DFT results

Task: estimate the GGA-PBEsol result for monoclinic Mn3CrAl4B4 (Cm).
Answer: average distance between Mn and its 6 nearest neighbours 2.108 angstrom and average distance between Cr and its 6 nearest neighbours 2.108 angstrom